| compound | space group | functional | remark | highest optical phonon frequency at Γ [cm-1] |
|---|---|---|---|---|
| MnPt5Sb | No. 123 | DFT-LDA | without LO-TO splitting | 215 |
| Ce3FeIn | Pm-3m | PET-OMat-S (machine-learned potential) | without LO-TO splitting | 126 |
| NaAgS | No. 67 | SevenNet-0 (machine-learned potential) | without LO-TO splitting | 290 |
| KHgCl3 | No. 221 | DFT (PBEsol) | without LO-TO splitting | 238 |